1. bare tetragonal SrTiO3(001), TiO2-ended, ordered monolayer of the sulfonic acid C12H26O3S (R-SO3H → RSO3* + H*, R = dodecyl, H* on a surface anion), packing density 2.2 molecules/nm², 2 per supercell: rev-vdW-DF2 (remark: not checked against measurements) reaction energy per molecule relative to the uncoated surface and gas-phase molecules (negative = favorable) -3.48 eV, grafting energy per unit area from the vapour onto the ungrafted surface (negative = favourable) -7.7 eV/nm²
2. adsorbate-free Pt(111) surface, ordered monolayer of the sulfonic acid C6H6O3S (R-SO3H → RSO3* + ½ H2, R = phenyl), packing density 5 molecules/nm², 2 per supercell: r²SCAN+rVV10 on rev-vdW-DF2 geometries (remark: not checked against measurements; includes a rearrangement of the surface) reaction energy per molecule relative to the uncoated surface and gas-phase molecules (negative = favorable) -1.09 eV
3. adsorbate-free Re(0001) surface, ordered monolayer of the carboxylic acid C9H18O2 (R-COOH → RCOO* + ½ H2, R = octyl), packing density 4.36 molecules/nm², 2 per supercell: rev-vdW-DF2 (remark: not checked against measurements) reaction energy per molecule relative to the uncoated surface and gas-phase molecules (negative = favorable) -2.07 eV, grafting energy per unit area from the vapour onto the ungrafted surface (negative = favourable) -9.0 eV/nm², substrate workfunction (WF) before SAM deposition 5.28 eV
4. clean GaN(10-10), ordered monolayer of the phosphonic acid C11H25O4P (R-PO(OH)2 → RPO3H* + H*, R = 11-hydroxyundecyl, H* on a surface anion), packing density 3.04 molecules/nm², 1 per supercell: BEEF-vdW on rev-vdW-DF2 geometries (remark: not checked against measurements; protons moved, so the layer isn't quite the equation's product) reaction energy per molecule relative to the uncoated surface and gas-phase molecules (negative = favorable) -5.52 eV
5. bare NiAl(110), ordered monolayer of the phosphonic acid C18H39O3P (R-PO(OH)2 → RPO3* + H2, R = octadecyl), 3.46 molecules per nm², 2 per cell: optB88-vdW on rev-vdW-DF2 geometries (remark: not checked against measurements; the molecules pull a cation off the surface, and may etch it) reaction energy per molecule relative to the uncoated surface and gas-phase molecules (negative = favorable) -5.14 eV
6. adsorbate-free Ta(110) surface, ordered monolayer of the phosphonic acid C6H2F5O3P (R-PO(OH)2 → RPO3H* + ½ H2, R = pentafluorophenyl), packing density 3.26 molecules/nm², 2 per supercell: optB88-vdW on rev-vdW-DF2 geometries (remark: not checked against measurements) reaction energy per molecule relative to the uncoated surface and gas-phase molecules (negative = favorable) -3.86 eV
7. adsorbate-free Rh(111) surface, ordered monolayer of the carboxylic acid C5H10O2 (R-COOH → RCOO* + ½ H2, R = butyl), packing density 5.36 molecules/nm², 1 per supercell: rev-vdW-DF2 (remark: not checked against measurements) reaction energy per molecule relative to the uncoated surface and gas-phase molecules (negative = favorable) -1.09 eV, grafting energy per unit area from the vapour onto the ungrafted surface (negative = favourable) -5.9 eV/nm², substrate workfunction (WF) before SAM deposition 5.46 eV
8. adsorbate-free Al(111) surface, ordered monolayer of the carboxylic acid C13H10O2 (R-COOH → RCOO* + ½ H2, R = biphenyl-4-yl), packing density 3.63 molecules/nm², 1 per supercell: optB88-vdW on rev-vdW-DF2 geometries (remark: not checked against measurements; a thicker slab binds a little more weakly) reaction energy per molecule relative to the uncoated surface and gas-phase molecules (negative = favorable) -2.80 eV